First-principles data

gallium monoselenide (GaSe), sheet / r2SCAN meta-GGA / average nearest-neighbor distance ⟨d_NN⟩ 2.442 Å / vertical height h between the lowest and highest atoms 5.215 Å / unit-cell edge length a 3.770 Å / unit-cell parameter b 22.24 Å / average distance between Se and its 3 nearest neighbours 2.471 Å
Sn3SSeTe(11-20) slab in P3m1, trigonal, 4.2 Å thick / r2SCAN meta-GGA / average nearest-neighbor distance ⟨d_NN⟩ 2.729 Å / z_max − z_min of the slab's atomic positions 2.251 Å / minimum interatomic distance 2.629 Å
Cd2ZnSeTe2(010) slab in Imm2, orthorhombic, 6.6 Å thick / r2SCAN meta-GGA / average nearest-neighbor distance ⟨d_NN⟩ 2.640 Å / z_max − z_min of the slab's atomic positions 5.011 Å / minimum interatomic distance 2.484 Å
ordered Hf0.5Zr0.5N(110) slab in P4/mmm, tetragonal, 6.9 Å thick / DFT (PBE) / average nearest-neighbor distance ⟨d_NN⟩ 2.221 Å / z_max − z_min of the slab's atomic positions 4.803 Å / minimum interatomic distance 2.143 Å
zinc-blende aluminum monophosphide(110) slab in F-43m, cubic, 15.5 Å thick / DFT (PBEsol) / average nearest-neighbor distance ⟨d_NN⟩ 2.349 Å / z_max − z_min of the slab's atomic positions 13.91 Å / minimum interatomic distance 2.321 Å
iron monoboride (FeB) in Pnma, orthorhombic, (001) surface plane, 3.9 Å thick / DFT-LDA / average nearest-neighbor distance ⟨d_NN⟩ 1.848 Å / z_max − z_min of the slab's atomic positions 2.818 Å / minimum interatomic distance 1.669 Å
TiSiO4 in Pmc21, (010) surface, 15.3 Å film / r2SCAN meta-GGA / average nearest-neighbor distance ⟨d_NN⟩ 1.653 Å / z_max − z_min of the slab's atomic positions 14.52 Å / minimum interatomic distance 1.613 Å
In2AlP2As in P3m1, (11-20) surface, 8.3 Å film / DFT (PBE) / average nearest-neighbor distance ⟨d_NN⟩ 2.475 Å / z_max − z_min of the slab's atomic positions 7.220 Å / minimum interatomic distance 2.340 Å
ReSTe(001) slab in F-43m, cubic, 15.3 Å thick / DFT (PBE) / average nearest-neighbor distance ⟨d_NN⟩ 2.485 Å / z_max − z_min of the slab's atomic positions 13.42 Å / minimum interatomic distance 2.282 Å
Sc3In2AlN6(100) slab in C2/m, monoclinic, 4.8 Å thick / DFT (PBEsol) / average nearest-neighbor distance ⟨d_NN⟩ 2.121 Å / z_max − z_min of the slab's atomic positions 3.222 Å / minimum interatomic distance 2.058 Å
CSi3 in R3m, (11-20) surface, 3.4 Å film / DFT (PBE) / average nearest-neighbor distance ⟨d_NN⟩ 1.919 Å / z_max − z_min of the slab's atomic positions 2.746 Å / minimum interatomic distance 1.776 Å
ordered W0.5Mo0.5Si2(110) slab in Cmme, orthorhombic, 5.9 Å thick / DFT (PBEsol) / average nearest-neighbor distance ⟨d_NN⟩ 2.425 Å / z_max − z_min of the slab's atomic positions 5.353 Å / minimum interatomic distance 2.334 Å
Ga2SbBi(11-20) slab in R3m, rhombohedral, 4.5 Å thick / DFT (PBE) / average nearest-neighbor distance ⟨d_NN⟩ 2.682 Å / z_max − z_min of the slab's atomic positions 3.012 Å / minimum interatomic distance 2.651 Å
Al4As3Sb in Cm, (010) surface, 4.1 Å film / r2SCAN meta-GGA / average nearest-neighbor distance ⟨d_NN⟩ 2.419 Å / z_max − z_min of the slab's atomic positions 3.113 Å / minimum interatomic distance 2.384 Å
KO3Cl(100) slab in Pnma, orthorhombic, 20.7 Å thick / DFT (PBE) / average nearest-neighbor distance ⟨d_NN⟩ 1.788 Å / z_max − z_min of the slab's atomic positions 19.02 Å / minimum interatomic distance 1.507 Å
Re2RuPtSi2(100) slab in Pmn21, orthorhombic, 3.9 Å thick / DFT (PBEsol) / average nearest-neighbor distance ⟨d_NN⟩ 2.393 Å / z_max − z_min of the slab's atomic positions 2.875 Å / minimum interatomic distance 2.310 Å
wurtzite cadmium monoxide(11-20) slab, 3.6 Å thick / DFT (PBEsol) / average nearest-neighbor distance ⟨d_NN⟩ 2.203 Å / z_max − z_min of the slab's atomic positions 1.227 Å / minimum interatomic distance 2.203 Å
PtNiSi2(100) slab in Pmn21, orthorhombic, 3.5 Å thick / DFT (PBE) / average nearest-neighbor distance ⟨d_NN⟩ 2.252 Å / z_max − z_min of the slab's atomic positions 1.780 Å / minimum interatomic distance 2.205 Å
lithium tetraselenophosphate (Li3PSe4) in I-42m, tetragonal, (100) surface plane, 8.9 Å thick / DFT (PBE) / average nearest-neighbor distance ⟨d_NN⟩ 2.324 Å / z_max − z_min of the slab's atomic positions 8.693 Å / minimum interatomic distance 2.195 Å
ε-FeSi-type nickel monosilicide(001) slab, 4.5 Å thick / DFT (PBE) / average nearest-neighbor distance ⟨d_NN⟩ 2.299 Å / z_max − z_min of the slab's atomic positions 2.853 Å / minimum interatomic distance 2.282 Å
hcp Fe in P63/mmc, (10-11) surface, 5.6 Å film / DFT (PBE) (remark: doubtful) / average nearest-neighbor distance ⟨d_NN⟩ 2.334 Å / z_max − z_min of the slab's atomic positions 3.902 Å / minimum interatomic distance 2.308 Å
TiV3Al2C2(11-20) slab in P3m1, trigonal, 7.3 Å thick / DFT (PBEsol) / average nearest-neighbor distance ⟨d_NN⟩ 2.135 Å / z_max − z_min of the slab's atomic positions 5.975 Å / minimum interatomic distance 1.893 Å
SrZn2N2(110) slab in P2/m, monoclinic, 10.2 Å thick / DFT (PBEsol) / average nearest-neighbor distance ⟨d_NN⟩ 2.038 Å / z_max − z_min of the slab's atomic positions 7.910 Å / minimum interatomic distance 1.839 Å
CoFe(001) slab in Cmme, orthorhombic, 7.9 Å thick / DFT (PBEsol) / average nearest-neighbor distance ⟨d_NN⟩ 2.369 Å / z_max − z_min of the slab's atomic positions 5.821 Å / minimum interatomic distance 2.369 Å